Simulation summary

[DFT-PBEsol] Sr2IrRuFe2Pb4 (C222): energy of formation = 0.2 eV/atom
[optB88-vdW] RhCu₂Ag₂ (C2/m): energy of formation = 0.2 eV/atom
[MS2] CsMgBeI₅ (P1) (remark: doubtful: it includes the strain energy of another functional's geometry): energy of formation = -1.2 eV/atom
[AM05] Ta₃Al₅ (Fmm2): energy of formation = -0.1 eV/atom
[PET-MAD-S 1.6 (machine-learned potential)] In₄Al₃P₆Sb (Cm): energy of formation = -0.5 eV/atom
[rev-vdW-DF2] MgCu₂In (P4/mmm): energy of formation = 0.0 eV/atom
[MACE-MPA-0 (machine-learned potential)] Ti₃Rh₂Ag (P4/mmm): energy of formation = -0.5 eV/atom
[SevenNet-l3i5 (machine-learned potential)] BaMg₂S₃ (Immm): energy of formation = -1.6 eV/atom
[r2SCAN+SOC] Rb2NaInCl4 (P2/m): energy of formation = -1.8 eV/atom
[MACE-MPA-0 (machine-learned potential)] Ta₃Ga (Pm-3n): energy of formation = -0.1 eV/atom
[PET-MAD-S 1.6 (machine-learned potential)] CdGeAsP (I2₁2₁2₁): energy of formation = -0.2 eV/atom
[vdW-DF3-opt1] ordered Si₀.₅Ge₀.₅ (Iba2) (remark: doubtful: it includes the strain energy of another functional's geometry): energy of formation = 0.1 eV/atom